compound	space group	case	method	remark	result
TiN/o-Hf0.5Zr0.5O2/TiN stack in short circuit ((001)-oriented Pca2_1 film, Ti-terminated (111) electrodes)	-	tFE = 6 cation layers, ordered cations, B1-TiN strained to the FE lattice, abrupt monodomain model, P vs. cubic fluorite	spin-polarized r²SCAN+rVV10 on geometries relaxed without spin	the same calculation in r2SCAN+rVV10 missed its lab check; the film is so thin that its interfaces distort its middle; includes any change in the interface's bonding	change in the electron barrier on polarization switching (pointing away from the electrode minus toward it) 0.31 eV
CuAl	C2/m	off-center F on Al's site, the 4i Al site whose nearest neighbor is Cu at 2.43 Å, cell with β = 125°	PBEsol + defect scattering theory	not checked against measurements	residual resistivity in the dilute limit (averaged over directions) 19.9 μΩ cm per at.%
zinc-blende GaP	F-43m	vacancy on P's site, charge +1	HSE06 hybrid DFT	a lower structure may have been missed; this charge state may not be the stable one	distance from the vacant site to Ga (the 2 nearest Ga) 2.06 Å; distance from the vacant site to Ga (the 3rd to 4th nearest Ga) 2.69 Å
layered hexagonal (held flat) AlN with Lu on 16.7% of the cation sites	-	stress-free, one quasi-random Al40Lu8N48 cell	r²SCAN+rVV10	not checked against measurements	energy relative to the wurtzite phase 203.2 meV per formula unit